Computed values

NbSe3 (P-1, triclinic), lattice parameters set to NbS3 values
functional: r2SCAN+D3(BJ)
remark: doubtful
density of states within about 0.4 eV of the Fermi level: 0.246 states/eV per atom

Hf3Zr2MnGaSb2 (Amm2, orthorhombic), FM spin arrangement
functional: r2SCAN
density of states within about 0.4 eV of the Fermi level: 0.495 states/eV per atom
spin polarisation near the Fermi level: 9.35 %
largest spin moment on one atom: 4.207 μB